DFT results

| Formula | Symmetry | Case | Theory | Remark | Result |
|---|---|---|---|---|---|
| amorphous Al2SiO5 | - | reaction Si-O + H2O → Si-OH + H-O of one molecule with one Si-O bond, at one 1.57 Å bond picked for a low transition state, with the attacked Si bonded to 4 O, and the leaving O to 1 Si and 1 Al at an angle of 147° to the bond | PBE0-D3(BJ) on r2SCAN+rVV10 geometries | not checked against measurements; a learned potential made the glass; other bonds change too; the search is unsure in glasses with a metal | energy of the molecule beside the bond before it reacts (relative to the free gas and the empty glass) -0.90 eV |
| dissociation of TeOCl2 into TeCl2 and O in the gas phase | - | - | r2SCAN-D4//ωB97X-D3(BJ) | not checked against measurements | bond dissociation energy at 0 K 3.96 eV |
| beta-Si3N4 | P63/m | B on Si's site next to a vacancy of N, charge -1, spin 1/2, on the N site with 3 Si at a mean 1.73 Å, about Cs symmetry, nucleus: B with 3 N at 1.47 to 1.50 Å, part of the defect, 3.37 Å from the atom with the most spin | r2SCAN on HSE06 geometries | this charge is never the stable one; in a test radical the isotropic part was over 25% off the all-electron value | isotropic ¹¹B hyperfine coupling a 0.65 MHz; axial ¹¹B hyperfine coupling b (A∥ = a + 2b) 0.76 MHz |
| an isolated pair of neutral Cu and Pb atoms | - | lowest electronic state found, relative to the separate atoms | scalar-relativistic CCSD(T) | not checked against measurements; lacks spin-orbit coupling, which matters here | interaction energy (1 Å apart) 199.7 eV; interaction energy (1.1 Å apart) 125.6 eV; interaction energy (1.2 Å apart) 78.57 eV; interaction energy (1.3 Å apart) 49.32 eV; interaction energy (1.4 Å apart) 30.96 eV; interaction energy (1.5 Å apart) 19.29 eV |
| a-InGaZnO4 cooled at a rate of 3 × 10¹² K/s | - | Zn atom (bonded to 4 O at 1.96 to 2.13 Å), quenched sample no. 3, free of defects | HSE06 on r2SCAN geometries | such values missed their lab check; a learned potential made the glass | quadrupole coupling C_Q of ⁶⁷Zn 26.9 MHz |
| bare Cu(111) | - | ordered monolayer of the carboxylic acid C12H22O2 (R-COOH → RCOO* + ½ H2, R = undec-10-enyl), 4.55 molecules per nm², 1 per cell | BEEF-vdW on rev-vdW-DF2 geometries | not checked against measurements | reaction energy per molecule (from the uncoated surface and the gas, negative if favourable) -1.10 eV; work function of the uncoated surface 4.98 eV |
| one N2 molecule on free-standing monolayer h-BN with a four-atom hole (one N and its three neighbours) whose 6 rim atoms are replaced by O | - | in its physisorption well | r2SCAN+rVV10 | - | distance of its centre of mass from the sheet's mid-plane 2.42 Å; lateral distance of its centre of mass from the defect's centre 0.10 Å; acute angle between the molecule's axis and the sheet's normal 87 degrees; Bader charge of the molecule 0.00 e; shortest distance from the molecule's N to the sheet's B 3.34 Å; shortest distance from the molecule's N to the sheet's O 3.18 Å |
| COOH(a) → COH(a) + O(a) on the Mo(111) facet | - | - | r2SCAN+rVV10//rev-vdW-DF2 | the same calculation in rev-vdW-DF2 missed its lab check | activation barrier from the adsorbed reactant 0.99 eV |
| (101) surface of α-cristobalite SiO2 with a single-silanol density of 4.9 nm⁻² | - | F atom (bonded to Sn; one of 2 alike) of intact adsorbed SnF4, adsorbed at a surface density of 0.61 × 10¹⁴ per cm² | r2SCAN ΔSCF on r2SCAN+rVV10 geometries | not checked against measurements | core-level F 1s binding-energy shift (relative to F bonded to Sn in gaseous SnF4) -2.17 eV; initial-state part of the F 1s shift (relative to F bonded to Sn in gaseous SnF4) -1.53 eV; final-state (screening) part of the F 1s shift (relative to F bonded to Sn in gaseous SnF4) -0.64 eV |
| zinc-blende AlP | F-43m | interstitial H, charge +1, no free-carrier scattering, 1e20 defects/cm³ | HSE06 (partly with r2SCAN force constants) + T-matrix and Boltzmann transport | the same calculation in r2SCAN missed its lab check on dopants that give free carriers; the defect's scattering is probably a little low; rough, as an atom is too loosely held to be harmonic | lattice thermal conductivity at 300 K (free paths limited by boundaries to 20 nm) 11.1 W/(m K); lattice thermal conductivity at 300 K (free paths limited by boundaries to 100 nm) 21.5 W/(m K); lattice thermal conductivity at 300 K (free paths limited by boundaries to 1000 nm) 31.7 W/(m K) |
| neutral Ag atom interacting with a neutral Re atom in vacuum | - | lowest electronic state found, classical scattering, repulsive part of the potential, Re projectile on a stationary Ag target, lab-frame energy | scalar-relativistic r2SCAN | not checked against measurements | nuclear stopping cross section (at 273 eV) 656 eV Å²; nuclear stopping cross section (at 818 eV) 1290 eV Å²; nuclear stopping cross section (at 2726 eV) 2550 eV Å²; nuclear stopping cross section (at 8179 eV) 4340 eV Å² |
| gas-phase dissociation ZnEt2(SMe2) → ZnEt2 + Me2S | - | - | B2GP-PLYP-D3(BJ)//ωB97X-D3(BJ) | not checked against measurements | bond dissociation energy at 0 K 0.30 eV |
| CoAl | Pm-3m | interstitial B, under 1 bar each of B2H6 and H2, if no compound forms | r2SCAN+rVV10 on rescaled r2SCAN geometries | not checked against measurements; run without spin, though r2SCAN would give the crystal moments | log10 of the solubility in B atoms per host atom (100 °C) -40.0; log10 of the solubility in B atoms per host atom (400 °C) -19.9; log10 of the solubility in B atoms per host atom (800 °C) -10.5 |
| (021) TB in monoclinic HfO2 | - | - | r²SCAN | - | shortest Hf-Hf distance 3.22 Å; shortest Hf-O distance 1.94 Å; shortest O-O distance 2.40 Å |
| the gas-phase reaction AsH2(NEtMe) → AsH + HNEtMe | - | - | CCSD(T)//PBE0-D3(BJ) | not checked against measurements; the products need a change of spin | activation enthalpy at 298 K (one step) 169.6 kJ/mol |
| CuCl surface with (110) orientation | - | reaction Cu* + Cl* + CH3COOH(g) → Cu vacancy + Cu(CH3COO)(g) + HCl(g) at a top Cu atom (originally bonded to 3 Cl), surface unit cell of 1.60 nm² | RPBE//r2SCAN+rVV10 | r2SCAN+rVV10 missed its lab check on which materials etch; the whole slab distorted, so it may not be the real surface | overall reaction energy per atom removed 2.49 eV |
| gas-phase ion-pair formation e⁻ + V(NMe2)2 → V(NMe2)⁺ + NMe2⁻ + e⁻ | - | - | r2SCAN-D4//ωB97X-D3(BJ) | not checked against measurements | thermochemical threshold energy at 0 K 8.90 eV |
| shorted PbTiO3 FeCAP (P4mm phase, (001) orientation) with SrO-terminated SrRuO3(001) on both sides | - | 17 cation planes thick, ending in TiO2, cubic perovskite SrRuO3 strained to fit the film, abrupt single-domain model, with Sn in place of all the outermost cations at its top interface, polarized away from the top interface, at the interface that the polarization points away from | r2SCAN+rVV10 | not checked against measurements | areal density of contacts from the film's Sn to the electrode's O 6.6 per nm²; shortest length of contacts from the film's Sn to the electrode's O 2.34 Å; mean length of contacts from the film's Sn to the electrode's O 2.34 Å; areal density of contacts from the film's O to the electrode's Sr 26.6 per nm²; shortest length of contacts from the film's O to the electrode's Sr 2.62 Å; mean length of contacts from the film's O to the electrode's Sr 2.62 Å |
| cubic RuAl | Pm-3m | fluorine trapped by the aluminum vacancy, 2 Al and 2 Ru around F, one Ru hop giving V_Ru + Ru_Al, vacancy E_f included, F uptake from HF with H2 evolution, removed Al relative to its elemental phase | RPBE on rescaled r2SCAN geometries | not checked against measurements | solution energy (without zero-point energy) 4.60 eV; solution energy (with zero-point energy from r2SCAN) 4.53 eV |
| hydroxylated monoclinic ZrO2(-111) surface bearing 4.5 bridging OH/nm², after 3.0 OH/nm² were substituted by Br | - | surface unit cell of 1.33 nm² | HSE06//r2SCAN+rVV10 | - | shift of the vacuum level from the unmodified surface (against the potential deep in the slab) 1.26 eV |
| orthorhombic RhSi | Pnma | (101) surface plane, outer planes as cut: Rh2/Rh2/Si/Si at depths of 0.0/1.7/1.9/2.4 Å, axes: 5.6 × 3.1 × 6.4 Å | RPBE//rev-vdW-DF2 | not checked against measurements | work function 4.15 eV |
| SiH4 adsorbed on zinc-blende ZnS(110), with one H2S for each top Zn, a third of them split into SH and H | - | molecularly adsorbed at 0.82 per nm² | rev-vdW-DF2//r2SCAN+rVV10 | not checked against measurements; the surface is metastable, as it has a lower form | adsorption energy (negative if bound) -0.24 eV |
| the reaction CCCCC* → CCCC* + C* on Al/Ir-terminated IrAl(110) | - | - | r2SCAN+rVV10//rev-vdW-DF2 | the same calculation in rev-vdW-DF2 missed its lab check | activation barrier from the adsorbed reactant 2.14 eV |
| near-interface carbon interstitial in SiO2/4H-SiC(11-20) | - | defect bonded to 1 O and 1 Si at q = +2 and to 1 O and 2 Si at q = -2, located in amorphous SiO2 2.2 Å from interface 1 | HSE06 | one site in one model; one charge is only metastable; includes a wider rearrangement of the stack; not converged with the cell's size; this method missed its lab check | vertical level above valence band of 4H-SiC (charge -2 to -1) 3.44 eV; relaxation energy after the vertical transition (charge -2 to -1) 0.84 eV; mass-weighted displacement ΔQ between the charge states (-1/-2) 2.8 amu^½ Å |